Computed values

compound	symmetry	functional	remark	result	expt.
orthorhombic CaCu₂O₄ (calcium copper oxide)	No. 53	GGA-PBEsol	-	shear modulus (VRH average) 37.47 GPa; VRH Young's modulus 98.05 GPa; Poisson's ratio (Voigt–Reuss–Hill average) 0.308; longitudinal sound velocity vl (polycrystalline) 5.458 km/s; transverse acoustic velocity vT in polycrystalline form 2.874 km/s	-
rhombohedral Sc₂YAl₂N₅ (scandium yttrium aluminum nitride)	No. 160	GGA-PBEsol	-	shear modulus (VRH average) 140.1 GPa; VRH Young's modulus 344.5 GPa; second-order elastic constant C11 399.9 GPa; second-order elastic constant C12 130.5 GPa; second-order elastic constant C13 94.42 GPa; second-order elastic constant C33 471.4 GPa	-
Cd2Hg2ZnSTe4	Cm	Stillinger-Weber (force field)	-	shear modulus (VRH average) 18.45 GPa; VRH Young's modulus 49.13 GPa; Γ-point frequency of the computational cell's topmost phonon branch 388.8 cm^-1; enthalpy of mixing ΔH_mix from the Cm end members Cd₄ZnSTe₄ and Hg₄ZnSTe₄ 2.555 meV/atom; Poisson's ratio (Voigt–Reuss–Hill average) 0.331; longitudinal sound velocity vl (polycrystalline) 3.308 km/s	-
monoclinic Sr₃CaSn₂O₈ (strontium calcium tin oxide)	No. 6	MACE-MPA-0 (machine-learned potential)	-	shear modulus (VRH average) 51.03 GPa; VRH Young's modulus 131.5 GPa; Γ-point frequency of the computational cell's topmost phonon branch 556.0 cm^-1; enthalpy of mixing ΔH_mix from the Pbam end members Ca₂SnO₄ and Sr₂SnO₄ 6.279 meV/atom; Poisson's ratio (Voigt–Reuss–Hill average) 0.289; longitudinal sound velocity vl (polycrystalline) 5.680 km/s	-
tetragonal MgCa₂NSb	No. 123	PET-OMAD-S (machine-learned potential)	-	shear modulus (VRH average) 54.76 GPa; VRH Young's modulus 129.2 GPa; second-order elastic constant C11 135.3 GPa; second-order elastic constant C12 14.21 GPa; second-order elastic constant C13 43.17 GPa; second-order elastic constant C33 136.9 GPa	-
rhombohedral ordered AlP₀.₂Sb₀.₈	No. 160	GGA-PBEsol	-	shear modulus (VRH average) 30.48 GPa; VRH Young's modulus 77.76 GPa; second-order elastic constant C11 102.5 GPa; second-order elastic constant C12 36.58 GPa; second-order elastic constant C13 32.09 GPa	-
orthorhombic InSc₃O₄Cl₂Br₂	No. 42	rVV10	-	shear modulus (VRH average) 23.53 GPa; VRH Young's modulus 58.83 GPa; Γ-point frequency of the computational cell's topmost phonon branch 607.5 cm^-1; enthalpy of mixing ΔH_mix from the Pmm2 end members Sc₂O₂ClBr and In₂O₂ClBr 20.54 meV/atom; Poisson's ratio (Voigt–Reuss–Hill average) 0.250	-
orthorhombic intermetallic Zr₂TaSn	No. 63	MACE-MPA-0 (machine-learned potential)	-	shear modulus (VRH average) 42.17 GPa; VRH Young's modulus 114.2 GPa; Poisson's ratio (Voigt–Reuss–Hill average) 0.354; longitudinal sound velocity vl (polycrystalline) 4.416 km/s; transverse acoustic velocity vT in polycrystalline form 2.098 km/s; θD from elastic constants 255.2 K	-
tetragonal Rb₂PoCl₆	No. 87	GGA-PBEsol	-	shear modulus (VRH average) 3.58 GPa; VRH Young's modulus 9.56 GPa; second-order elastic constant C11 16.92 GPa; second-order elastic constant C12 5.30 GPa; second-order elastic constant C13 6.86 GPa	-
orthorhombic intermetallic Ti₃Mn	No. 71	MACE-MPA-0 (machine-learned potential)	-	shear modulus (VRH average) 57.36 GPa; VRH Young's modulus 153.1 GPa; Poisson's ratio (Voigt–Reuss–Hill average) 0.335; longitudinal sound velocity vl (polycrystalline) 6.471 km/s; transverse acoustic velocity vT in polycrystalline form 3.227 km/s; θD from elastic constants 437.4 K	-
VGaRu2	P4/mmm	MACE-MPA-0 (machine-learned potential)	-	shear modulus (VRH average) 116.1 GPa; VRH Young's modulus 299.7 GPa; second-order elastic constant C11 383.7 GPa; second-order elastic constant C12 170.6 GPa; second-order elastic constant C13 162.6 GPa; second-order elastic constant C33 387.1 GPa	-
MoAl2Cu	P4/mmm	EAM (force field)	doubtful: it relaxed to a cell whose proportions differ from the given one's by over 8%	shear modulus (VRH average) 31.95 GPa; VRH Young's modulus 87.14 GPa; second-order elastic constant C11 174.9 GPa; second-order elastic constant C12 54.44 GPa; second-order elastic constant C13 87.66 GPa; second-order elastic constant C33 150.2 GPa	-
orthorhombic Ce₂Fe₃CoP₄ (cerium iron cobalt phosphide)	No. 21	GGA-PBEsol	-	shear modulus (VRH average) 81.88 GPa; VRH Young's modulus 202.5 GPa; Γ-point frequency of the computational cell's topmost phonon branch 434.6 cm^-1; Poisson's ratio (Voigt–Reuss–Hill average) 0.236; longitudinal sound velocity vl (polycrystalline) 5.693 km/s; transverse acoustic velocity vT in polycrystalline form 3.344 km/s	-
LiCdAlTe3	Cm	GGA-PBEsol	-	shear modulus (VRH average) 12.63 GPa; VRH Young's modulus 33.48 GPa; Poisson's ratio (Voigt–Reuss–Hill average) 0.326; longitudinal sound velocity vl (polycrystalline) 3.206 km/s; transverse acoustic velocity vT in polycrystalline form 1.631 km/s	-
ZnIn4As4S	R3m	PET-OMat-S (machine-learned potential)	-	shear modulus (VRH average) 24.98 GPa; VRH Young's modulus 64.11 GPa; second-order elastic constant C11 85.73 GPa; second-order elastic constant C12 33.12 GPa; second-order elastic constant C13 26.95 GPa; second-order elastic constant C33 98.13 GPa	-
monoclinic Hg₃STeSe	No. 9	GGA-PBEsol	-	shear modulus (VRH average) 14.34 GPa; VRH Young's modulus 39.28 GPa; Γ-point frequency of the computational cell's topmost phonon branch 250.9 cm^-1; enthalpy of mixing ΔH_mix from the Cc end members Hg₃SSe₂ and Hg₃STe₂ 2.704 meV/atom; Poisson's ratio (Voigt–Reuss–Hill average) 0.369; longitudinal sound velocity vl (polycrystalline) 2.954 km/s	-
orthorhombic Zn₂Cd₂S₃Se	No. 25	PET-OMat-S (machine-learned potential)	-	shear modulus (VRH average) 23.36 GPa; VRH Young's modulus 61.65 GPa; Poisson's ratio (Voigt–Reuss–Hill average) 0.320; longitudinal sound velocity vl (polycrystalline) 4.370 km/s; transverse acoustic velocity vT in polycrystalline form 2.251 km/s; θD from elastic constants 260.5 K	-
tetragonal LiAgGa₂S₄ (lithium silver gallium sulfide)	No. 82	PET-MAD-S 1.6 (machine-learned potential)	-	shear modulus (VRH average) 20.98 GPa; VRH Young's modulus 55.63 GPa; second-order elastic constant C11 72.66 GPa; second-order elastic constant C12 41.66 GPa; second-order elastic constant C13 45.57 GPa; second-order elastic constant C33 67.99 GPa	-
orthorhombic intermetallic TiCuAl	No. 71	PET-OMAD-S (machine-learned potential)	-	shear modulus (VRH average) 54.72 GPa; VRH Young's modulus 142.2 GPa; Poisson's ratio (Voigt–Reuss–Hill average) 0.300; longitudinal sound velocity vl (polycrystalline) 5.962 km/s; transverse acoustic velocity vT in polycrystalline form 3.189 km/s; θD from elastic constants 437.5 K	-
orthorhombic magnesium metagermanate (MgGeO₃)	No. 51	PET-OMat-S+D3(BJ) (machine-learned potential)	-	shear modulus (VRH average) 37.64 GPa; VRH Young's modulus 95.00 GPa; total energy with respect to the R3̄ structure 80.63 meV/atom; Poisson's ratio (Voigt–Reuss–Hill average) 0.262; longitudinal sound velocity vl (polycrystalline) 5.287 km/s; transverse acoustic velocity vT in polycrystalline form 3.003 km/s	MgGeO3 (ilmenite structure, R-3): longitudinal speed of sound 7.97 km/s (polycrystal), transverse speed of sound 4.21 km/s (polycrystal)
Ca2Pd3Ga	R-3m	MACE-MPA-0 (machine-learned potential)	-	shear modulus (VRH average) 34.83 GPa; VRH Young's modulus 91.14 GPa; second-order elastic constant C11 134.9 GPa; second-order elastic constant C12 46.74 GPa; second-order elastic constant C13 50.25 GPa; second-order elastic constant C33 150.4 GPa	-
rhombohedral HfSi₃CGe₃	No. 160	PET-OMat-S (machine-learned potential)	-	shear modulus (VRH average) 41.01 GPa; VRH Young's modulus 106.8 GPa; second-order elastic constant C11 155.9 GPa; second-order elastic constant C12 61.39 GPa; second-order elastic constant C13 53.99 GPa; second-order elastic constant C33 160.5 GPa	-
orthorhombic intermetallic Sr₂CuGa₃	No. 25	PET-OMAD-S (machine-learned potential)	-	shear modulus (VRH average) 20.09 GPa; VRH Young's modulus 52.08 GPa; Poisson's ratio (Voigt–Reuss–Hill average) 0.296; longitudinal sound velocity vl (polycrystalline) 3.685 km/s; transverse acoustic velocity vT in polycrystalline form 1.982 km/s; θD from elastic constants 227.6 K	-
trigonal Zr₂HfGeC₄	No. 156	PET-OMAD-S (machine-learned potential)	-	shear modulus (VRH average) 41.85 GPa; VRH Young's modulus 114.8 GPa; second-order elastic constant C11 213.3 GPa; second-order elastic constant C12 121.6 GPa; second-order elastic constant C13 109.5 GPa; second-order elastic constant C33 227.3 GPa	-